Calculated properties

With LAK on r2SCAN geometries, we obtain for a Ga atom (bonded to 4 O at 1.81 to 1.88 Å) in a-InGaO (In:Ga = 1:2) (defect-free, melt-quenched sample 6) (remark: such values missed their lab check; a learned potential made the glass) a ⁷¹Ga C_Q of 25.1 MHz.
With r2SCAN, we obtain for a Ga atom (neighbours O at 1.86, 1.90 and 1.91 Å; H at 1.54 Å; nearest metal Zn at 3.09 Å; 1.54 Å from the defect) at interstitial H (charge -1; as H on metal; nearest metals Ga at 1.5 Å, Ga at 2.7 Å, Ga at 2.8 Å, Ga at 3.2 Å and Zn at 3.4 Å) in a-GaZnO (Ga:Zn = 5:1) (remark: such values missed their lab check; a learned potential made the glass; usually not the lowest form at this charge) a ⁷¹Ga C_Q of -27.9 MHz and an asymmetry ηQ of the quadrupole coupling tensor of 0.47.